compound, space group, method, result
Rb2NaOsO6, Fmm2, r2SCAN, max. atomic moment 0.80 μ_B; net magnetization 0.00 T; FM stabilisation energy against the most favourable competing order -1 meV per magnetic atom
SrIr2Si2, I4/mmm, r2SCAN, G-modulus 92 GPa; Young's modulus (Y) 218 GPa
CsFe2F6, Imma, r²SCAN+U, max. atomic moment 4.06 μ_B; net magnetization 0.00 T; FM stabilisation energy against the most favourable competing order -39 meV per magnetic atom
PBr4Cl5, P1, r²SCAN+rVV10, formation energy per atom -0.47 eV/atom
LiFe2P2, P4mm, r2SCAN, magnetic moment per atom 0.00 μB per atom
Rh2Pt7B, P-6m2, r2SCAN, max. atomic moment 0.09 μ_B; net magnetization 0.04 T; magnitude of the spin polarisation of the Fermi-level density of states 3 %; FM stabilisation energy against the most favourable competing order 0.0 meV per magnetic atom
CuCrF6, P2/c, PBE+U, formation energy per atom -2.38 eV/atom
Ag3FeCl6, P2_1/c, r²SCAN+rVV10, max. atomic moment 3.90 μ_B; net magnetization 0.00 T; FM stabilisation energy against the most favourable competing order -19 meV per magnetic atom
RbScHf2O6, P3m1, HSE06, calculated bandgap energy 5.31 eV
Li2MgAs2, P-42_1m, HSEsol, formation energy per atom -0.57 eV/atom
Ag2FeIO6, P2_1/c, r2SCAN, mass per unit volume 7.14 g/cm3; energy relative to competing phases 101 meV atom⁻¹; atomisation energy per atom 3.40 eV/atom
Be2OF2, Cmc2_1, r²SCAN+rVV10, mean atomic volume 8.4 A^3/atom